Computed values

## substitutional Gd_Zr defect at the (100) 180° domain wall of Pca2_1 ZrO2, defect at (0, 0, 0) of the nonpolar prototype cell, charge state -1, one per 51 Å² of a wall that preserves the tetragonal pattern and polar-layer registry
HSE06 on r2SCAN+rVV10 geometries results
remark: not checked against measurements; the fixed cell favours places midway through a step; uncorrected for its images' field, which can attract the wall
binding energy of the defect to the domain wall, positive for attraction: 0.089 eV